First-principles data

compound, symmetry, system, method, remark, result
In2Al5AsSb6, Imm2, "neutral As-on-In antisite (next to 2 As and 2 Sb), 28-atom cell", PBEsol, -, computed occupied-unoccupied gap 0.178 eV
Ba2WO5, "Pnma, #62", "P incorporated on the O sublattice (site 3 of 4), 1 in every 20 substituted", B1WC, -, computed occupied-unoccupied gap 0.000 eV
ordered AlP0.75As0.25, "Amm2, #38", "neutral P vacancy (site 3 of 4), 32 atoms/cell", v2-sregTM, -, computed occupied-unoccupied gap 0.000 eV
anatase TiO2, I41/amd, "K substituting for Ti, 1 in 10", HSE06, -, computed occupied-unoccupied gap 0.259 eV; net spin magnetic moment per cell 3 μB; largest single-site spin moment (m_max) 0.706 μB
Cu2HgSnTe4, "I-42m, #121", "In incorporated on the Cu sublattice, 1 in every 8 substituted", HSE06, -, computed occupied-unoccupied gap 0.000 eV
Pb3SnSe4, "Cmmm, #65", "Na incorporated on the Pb sublattice (site 1 of 2), 1 in every 12 substituted", LDA, -, computed occupied-unoccupied gap 0.000 eV
Sc4Al3N7, R3m, "C substituting for N (site 2 of 7), 14.3% C", PBEsol, -, computed occupied-unoccupied gap 0.000 eV
stannite Cu2CoSnSe4, -, "Zn incorporated on the Cu sublattice, 1 in every 8 substituted", r2SCAN+rVV10, -, computed occupied-unoccupied gap 0.000 eV
InSbGeTe4, "R3m, #160", "neutral Ge vacancy, 28 atoms/cell", LDA, -, computed occupied-unoccupied gap 0.000 eV
Hf5S6Se2Te2, "Cm, #8", "vanadium incorporated on the Hf sublattice (next to 4 S, 1 Se and 1 Te), 1 in every 10 substituted", HSE06+D3(BJ), "doubtful: the moment doesn't fit the electron count, so bands are partly filled on this k-mesh", computed occupied-unoccupied gap 0.000 eV; net spin magnetic moment per cell 1.5 μB; largest single-site spin moment (m_max) 1.836 μB
In6AsSb5, "C2, #5", "neutral Sb vacancy (site 5 of 5), 36 atoms/cell", r2SCAN, -, computed occupied-unoccupied gap 0.000 eV
WO3, "P-421m, #113", "Al incorporated on the W sublattice, 1 in every 8 substituted", DSH, -, computed occupied-unoccupied gap 2.176 eV; net spin magnetic moment per cell 3 μB; largest single-site spin moment (m_max) 1.131 μB
RbCd4P2As, "R-3m, #166", -, PBEsol, -, computed occupied-unoccupied gap 0.000 eV
SbSnPS6, "R3, #146", "Cd incorporated on the Sb sublattice, 1 in every 4 substituted", PBEsol, -, computed occupied-unoccupied gap 0.000 eV
CuZnP2O7, "C2, #5", -, HSEsol, -, computed occupied-unoccupied gap 3.373 eV; largest single-site spin moment (m_max) 0.805 μB
In8Te2Se3S3, "Pm, #6", "Ge incorporated on the In sublattice (site 3 of 8), 1 in every 16 substituted", HSE06+D3(BJ), -, computed occupied-unoccupied gap 0.000 eV